Calculated properties

When monoclinic dicopper tin trisulfide (+1.2% biaxial strain in the (001) plane) is calculated with DFT (PBE), the theoretical VBM–CBM gap is 0.00 eV. When 1T-platinum disulfide in P-3m1, #164 (on the lattice of PtSe2) is calculated with DFT-LDA, the lowest zone-center optical phonon frequency (negative if imaginary) is 258.6 1/cm.